DFT results

r2SCAN predicts that interstitial Co in HfZrO4 in P21 (an ordered alloy) (remark: a lower state may be missing) has an on-site magnetic moment of Co in the 0 charge state, integrated over the PAW sphere of 1.27 Bohr magnetons.